First-principles data

Compound  Symmetry  System  Method  Remark  Result
double perovskite Sr$_{2}$YSbO$_{6}$  -  O monovacancy (VO), 4e site (0.19, 0.02, 0.27)  r²SCAN with HSE06 band edges  further charges may be stable  (2+/+) level relative to the valence band maximum 2.73 eV; (2+/+) level's depth below the conduction band minimum 3.04 eV; (+/0) level relative to the valence band maximum 2.84 eV; (+/0) level's depth below the conduction band minimum 2.94 eV
cubic Sc2O3  Ia-3  N on O's site, in the growth that favours it most  r²SCAN with HSE06 band edges  further charges may be stable  midgap formation energy 1.69 eV
NiScON  P4/mmm  (110) surface, ending in NiScON over NiScON  r2SCAN  -  out-of-plane displacement of outer nickel atoms (positive away from the slab centre) -0.14 Å; out-of-plane displacement of outer oxygen atoms (positive away from the slab centre) -0.09 Å; out-of-plane displacement of outer nitrogen atoms (positive away from the slab centre) -0.03 Å; out-of-plane displacement of outer scandium atoms (positive away from the slab centre) -0.04 Å
BaSr$_{2}$O$_{3}$  P$\bar{3}$m1  F atom occupying an O lattice site (FO), Wyckoff 2d, x = 1/3, y = 2/3, z = 0.82  HSE06  further charges may be stable  (+/0) level relative to the valence band maximum 4.14 eV; (+/0) level's depth below the conduction band minimum 0.01 eV